Simulation summary

- Sr3NiN2O [No. 123], at the lattice parameters of Ba3NiN2O: DFT-r2SCAN average nearest-neighbor distance ⟨d_NN⟩ 2.283 angstrom, average Sr-site bond length (first coordination sphere) 2.826 angstrom
- W3Au [No. 223], +1.6% [111] uniaxial strain, lateral dimensions fixed: DFT-r2SCAN average nearest-neighbor distance ⟨d_NN⟩ 2.609 angstrom, shortest Au–neighbor distance in the first coordination shell 2.833 angstrom, longest center-to-vertex distance in the Au coordination polyhedron 2.835 angstrom
- Cs2NiIClBr2 [Pm], on the lattice of Cs2PtIClBr2: DFT-HSE06 average nearest-neighbor distance ⟨d_NN⟩ 2.706 angstrom, average distance from the Ni site to its 4 nearest neighbors 2.365 angstrom
- Cu4Al2InBS8 [No. 5], +1% (001) biaxial strain, out-of-plane dimension fixed: DFT-r2SCAN average nearest-neighbor distance ⟨d_NN⟩ 2.194 angstrom, shortest Cu–neighbor distance in the first coordination shell 2.279 angstrom, longest center-to-vertex distance in the Cu coordination polyhedron 2.427 angstrom
- Ba2GeO4 (barium orthogermanate) [No. 14], at the lattice parameters of Sr2GeO4: DFT-r2SCAN average nearest-neighbor distance ⟨d_NN⟩ 1.955 angstrom, average Ba-site bond length (first coordination sphere) 2.699 angstrom
- Cs2SnH5F [I4mm], on the lattice of Rb2SnH5F: DFT-r2SCAN average nearest-neighbor distance ⟨d_NN⟩ 2.114 angstrom, average distance from the Cs site to its 12 nearest neighbors 3.048 angstrom
- PbSrBiSbO6 [F-43m], on the lattice of BaSrBiSbO6: DFT-HSE06 average nearest-neighbor distance ⟨d_NN⟩ 2.218 angstrom, average distance from the Pb site to its 12 nearest neighbors 3.015 angstrom
- ReO3-type iron trifluoride [No. 221], up-up-down-down magnetic structure: DFT-PBEsol average nearest-neighbor distance ⟨d_NN⟩ 1.925 angstrom
- Fe2Ni3Cu [No. 123], +1.5% (110) biaxial strain, out-of-plane dimension fixed: DFT-PBEsol average nearest-neighbor distance ⟨d_NN⟩ 2.482 angstrom, shortest Ni–neighbor distance in the first coordination shell 2.474 angstrom, longest center-to-vertex distance in the Ni coordination polyhedron 2.540 angstrom
- BaLu2PdO5 [No. 127], at the lattice parameters of BaLa2PdO5: DFT-HSE06 average nearest-neighbor distance ⟨d_NN⟩ 2.248 angstrom, average distance from the Lu site to its 8 nearest neighbors 2.502 angstrom
- CeCoSb2 [No. 129], up-up-down-down magnetic structure: DFT-PBEsol average nearest-neighbor distance ⟨d_NN⟩ 2.803 angstrom
- IrAgCu2Ga4 [No. 156], at the lattice parameters of IrAgCu2Al4: DFT-r2SCAN average nearest-neighbor distance ⟨d_NN⟩ 2.515 angstrom, average Ga-site bond length (first coordination sphere) 2.804 angstrom
- KAuCl4 (potassium gold(III) chloride) [No. 15], at the lattice parameters of RbAuCl4: DFT-r2SCAN average nearest-neighbor distance ⟨d_NN⟩ 2.484 angstrom, average distance from the K site to its 10 nearest neighbors 3.488 angstrom
- Hg4SSe3 [No. 12], at the lattice parameters of Pb4SSe3: DFT-r2SCAN average nearest-neighbor distance ⟨d_NN⟩ 2.787 angstrom, average distance from the Hg site to its 6 nearest neighbors 3.079 angstrom
- Ti3Ir2NiPb2Si [No. 38], at the lattice parameters of Ti3Ir2NiGa2Si: DFT-r2SCAN average nearest-neighbor distance ⟨d_NN⟩ 2.451 angstrom, average distance from the Pb site to its 12 nearest neighbors 2.806 angstrom
- Ge4Se3Te [No. 6], +1.6% [010] uniaxial strain, lateral dimensions fixed: r2SCAN+rVV10 average nearest-neighbor distance ⟨d_NN⟩ 2.573 angstrom, shortest Se–neighbor distance in the first coordination shell 2.534 angstrom, longest center-to-vertex distance in the Se coordination polyhedron 2.601 angstrom
- Al4Si3GeO14 [No. 166], at the lattice parameters of Sc4Si3GeO14: DFT-HSE06 average nearest-neighbor distance ⟨d_NN⟩ 1.855 angstrom, average Al-site bond length (first coordination sphere) 2.213 angstrom
- Ba2MgF6 [No. 139], shear strain of +1.5% between the [001] and [100] directions: DFT-HSE06 average nearest-neighbor distance ⟨d_NN⟩ 2.241 angstrom, shortest Ba–neighbor distance in the first coordination shell 2.586 angstrom, longest center-to-vertex distance in the Ba coordination polyhedron 3.255 angstrom
- Y2NBi [No. 129], shear strain of +4.5% between the [100] and [001] directions: DFT-r2SCAN average nearest-neighbor distance ⟨d_NN⟩ 2.491 angstrom, shortest N–neighbor distance in the first coordination shell 2.209 angstrom, longest center-to-vertex distance in the N coordination polyhedron 2.410 angstrom
- Ti2SnSe6 [No. 162], at the lattice parameters of Hf2SnSe6: r2SCAN+D3(BJ) average nearest-neighbor distance ⟨d_NN⟩ 2.617 angstrom, average distance from the Ti site to its 6 nearest neighbors 2.604 angstrom
- Pb5HgO6 [No. 12]: DFT-r2SCAN (remark: doubtful: two programs disagree under PBEsol) average nearest-neighbor distance ⟨d_NN⟩ 2.332 angstrom, lattice parameter b 10.65 angstrom, lattice angle β of the conventional cell 107.8 deg
- Ca4NiAu3 [Pmm2], on the lattice of Ca4NiCu3: DFT-PBEsol average nearest-neighbor distance ⟨d_NN⟩ 2.795 angstrom, average distance from the Au site to its 2 nearest neighbors 2.674 angstrom
- Ti2Cu3 [No. 63], shear strain of +3% between the [001] and [100] directions: DFT-r2SCAN average nearest-neighbor distance ⟨d_NN⟩ 2.560 angstrom, shortest Cu–neighbor distance in the first coordination shell 2.515 angstrom, longest center-to-vertex distance in the Cu coordination polyhedron 2.835 angstrom
- MgVCo4Ga2 [No. 123], at the lattice parameters of MgVRh4Ga2: DFT-PBEsol average nearest-neighbor distance ⟨d_NN⟩ 2.565 angstrom, average distance from the Co site to its 14 nearest neighbors 2.777 angstrom
- PbCdSSe [R-3m], on the lattice of PbHgSSe: DFT-r2SCAN average nearest-neighbor distance ⟨d_NN⟩ 2.886 angstrom, average distance from the Cd site to its 6 nearest neighbors 2.841 angstrom
- Au2CdSnS4 [Pmn21], on the lattice of Au2CdGeS4: DFT-r2SCAN average nearest-neighbor distance ⟨d_NN⟩ 2.381 angstrom, average distance from the Sn site to its 4 nearest neighbors 2.412 angstrom
- TiPt2Si6 [P-3m1], on the lattice of TiNi2Si6: DFT-r2SCAN average nearest-neighbor distance ⟨d_NN⟩ 2.392 angstrom, average distance from the Pt site to its 8 nearest neighbors 2.399 angstrom
- CsRbBi3 [No. 69], at the lattice parameters of CsKBi3: DFT-r2SCAN average nearest-neighbor distance ⟨d_NN⟩ 3.342 angstrom, average distance from the Rb site to its 10 nearest neighbors 3.931 angstrom
- cubic BaZrO3 [Pm-3m], -3% biaxial strain in the (110) plane, other dimensions held: DFT-r2SCAN average nearest-neighbor distance ⟨d_NN⟩ 2.221 angstrom, shortest Zr–neighbor distance in the first coordination shell 2.039 angstrom, longest center-to-vertex distance in the Zr coordination polyhedron 2.071 angstrom
- Y3Si7 [No. 65], at the lattice parameters of Y3Ge7: DFT-r2SCAN average nearest-neighbor distance ⟨d_NN⟩ 2.814 angstrom, average Si-site bond length (first coordination sphere) 2.927 angstrom
- CrB-type vanadium monoboride [No. 63], -2.25% [100] uniaxial strain, lateral dimensions fixed: DFT-r2SCAN average nearest-neighbor distance ⟨d_NN⟩ 1.996 angstrom, shortest B–neighbor distance in the first coordination shell 1.786 angstrom, longest center-to-vertex distance in the B coordination polyhedron 1.786 angstrom
- tetragonal diplatinum silicide, +2% [110] uniaxial strain, lateral dimensions fixed: DFT-r2SCAN average nearest-neighbor distance ⟨d_NN⟩ 2.487 angstrom, shortest Si–neighbor distance in the first coordination shell 2.487 angstrom, longest center-to-vertex distance in the Si coordination polyhedron 2.487 angstrom